Mg(HSeO3)2 [P21/c]
functional: r2SCAN
bulk over shear modulus: 1.52
longitudinal sound speed: 4.74 km/s
transverse sound speed: 2.81 km/s
mean sound speed: 3.11 km/s
Debye temperature: 404 K
minimum lattice thermal conductivity: 1.1 W/(m K)